Computed values

According to SevenNet-l3i5 (machine-learned potential), Nb4C2PS (P-6m2, hexagonal) (-1.2% biaxial strain in the (0001) plane) has a ΔE vs. the undeformed cell of 2.594 meV per atom and an average of the two in-plane principal stresses (tension taken as positive) of -2.524 GPa.
According to PET-OMat-S (machine-learned potential), AlGaBiInSb4 (Aem2, orthorhombic) (-3% biaxial strain in the (100) plane) has a ΔE vs. the undeformed cell of 7.961 meV per atom and an average of the two in-plane principal stresses (tension taken as positive) of -1.054 GPa.
According to PET-OMat-S+D3(BJ) (machine-learned potential), Cu2CaO2 (I4_1/amd, tetragonal) (-1% biaxial strain in the (001) plane) has a ΔE vs. the undeformed cell of 0.866 meV per atom and an average of the two in-plane principal stresses (tension taken as positive) of -1.127 GPa.
At the DFT (LDA) level, Co4YCeSi4 (C2/m, monoclinic) (+1% biaxial strain in the (001) plane) shows a ΔE vs. the undeformed cell of 2.465 meV per atom and an average of the two in-plane principal stresses (tension taken as positive) of 2.933 GPa.
According to DFT-PBEsol, ZnCd4SeS4 (Cm, monoclinic) (-1.2% uniaxial strain along [010]) has a ΔE vs. the undeformed cell of 0.662 meV per atom and a σ (uniaxial, tension positive) of -0.666 GPa.
According to bond-order (force field), Cd5SeTe4 (R3m, rhombohedral) (-3.6% biaxial strain in the (0001) plane) has a ΔE vs. the undeformed cell of 19.01 meV per atom and an average of the two in-plane principal stresses (tension taken as positive) of -2.554 GPa.
According to DFT-PBEsol, Sr5Si3 (I4/mcm, tetragonal) (+1% biaxial strain in the (001) plane) has a ΔE vs. the undeformed cell of 1.093 meV per atom and an average of the two in-plane principal stresses (tension taken as positive) of 0.641 GPa.
According to GFN1-xTB (tight binding), Ga2AlAs3 (Imm2) (+1.5% biaxial strain in the (001) plane) has a ΔE vs. the undeformed cell of 2.531 meV per atom and an average of the two in-plane principal stresses (tension taken as positive) of 1.129 GPa.